Calculated properties

compound & space group & method & result \\
\hline
tetragonal Pt$_{2}$Cr & I4/mmm, #139 & SevenNet-0 (machine-learned potential) & G$_{VRH}$ 70.27 GPa; Young's modulus (Voigt–Reuss–Hill average) 194.3 GPa; Poisson's ratio from the Hill-averaged bulk and shear moduli 0.383; polycrystalline longitudinal elastic wave velocity v$_{l}$ 4.615 km/s; v$_{t}$ (polycrystal) 2.013 km/s; Debye temperature (elastic) 280.1 K \\
MnPt3 & P63/mmc & PET-OMat-S (machine-learned potential) & G$_{VRH}$ 68.95 GPa; Young's modulus (Voigt–Reuss–Hill average) 185.3 GPa; elastic tensor component C$_{11}$ 307.8 GPa; elastic tensor component C$_{12}$ 150.6 GPa; elastic tensor component C$_{13}$ 137.2 GPa; elastic tensor component C$_{33}$ 308.7 GPa \\